With r2SCAN+rVV10, we obtain for Ta2Ru4CdGe (space group I41/amd, tetragonal) a crystal density of 13.19 g/cc, a cohesive energy of the solid of 6.50 eV per atom and a density of states at the Fermi level of 0.049 per eV per atom. With r²SCAN, we obtain for Nb3Re4Al2 (space group I4/mmm, tetragonal) a compression modulus of 247 GPa. With GGA-PBEsol, we obtain for Sr3Nb4O8Te (space group C2/m) a compression modulus of 119 GPa. With r²SCAN, we obtain for Nd6WO12 (space group R-3, rhombohedral) an atomic volume of 15 A^3/atom. Calculations on Cu6SnTa6SiO22 (space group R-3, rhombohedral) (temperature: 300) with Boltzmann equation in the hybrid HSE06 yield an average lattice thermal conductivity at 300 K from the Boltzmann transport equation (HSE06) of 1.73 W m-1 K-1, a lattice thermal conductivity along the least conductive direction at 300 K (BTE, HSE06) of 1.51 W m-1 K-1, a highest-to-lowest directional ratio of lattice thermal conductivity κl at 300 K obtained by solving the BTE with HSE06 of 1.44, a mean phonon Γ/ω (HSE06, 300 K) of 5.3 % and an off-diagonal share of the phonon thermal conductivity at 300 K calculated with HSE06 of 37 %. Calculations on the (10-13) Rh2IrTe3 surface (space group P63/mmc, hexagonal) with r2SCAN+rVV10 yield a specific surface energy of 0.7 J/m2. With r²SCAN, we obtain for Ti3Sn7O20 (space group Cmmm, orthorhombic) a calculated minimum direct band gap of 2.37 eV. With r²SCAN, we obtain for the (10-1) SrCa(O2)2 surface (space group C2, monoclinic) a specific surface energy of 0.5 J/m2.